| Compound | Symmetry | System | Theory | Remark | Eb (positive if bound) [eV] |
|---|---|---|---|---|---|
| Ru | P63/mmc | Ta-O pair (Ta on Ru's site and interstitial O), 96-site supercell, 1.91 Å apart, sharing no host neighbours, O beside 3 Ru | PBEsol on rescaled r²SCAN geometries | not checked against measurements | 0.358 |
| Cu | Fm-3m | Ni-P pair (Ni on Cu's site and P on Cu's site), 108-site supercell, 4.39 Å apart, on lattice sites 4.37 Å apart, sharing 2 host neighbours | r2SCAN meta-GGA | this method missed its lab check on indium's pairs in Cu and Ag; may not be converged with the k-mesh | 0.005 |
| molybdenum | Im-3m, #229 | Si-Cl complex formed by replacing two Mo atoms with one Si and one Cl, 108-site supercell, r = 4.79 Å, lattice-site spacing 4.46 Å, no neighbours of the host in common | RPBE on rescaled r²SCAN geometries | the same calculation in r2SCAN missed its lab check on indium's pairs in Cu and Ag; may not be converged with the k-mesh | -0.016 |
| iridium | Fm-3m, #225 | interstitial H paired with Ti substituting for Ir, cell with 108 lattice sites, defect–defect distance 1.85 Å, 3 bridging host atoms, H 3-fold coordinated to Ir | r2SCAN meta-GGA | not checked against measurements | 0.059 |